Computed values

Within r2SCAN+rVV10, NaLiGa6Sn2P8 (P3m1) is found to have a heat of formation of -0.45 eV/atom.